Simulation summary

Crystal; Symmetry; Case; Method; Os IS (vs. 189Ir source) [mm/s]; e²qQ for Os [mm/s]; Os-site Vzz [×10²¹ V/m²]; Os-site field-gradient asymmetry parameter
YOsB2; Pnma; 189Os Mössbauer spectrum; r²SCAN; -0.04; 11.79; 16.6; 0.76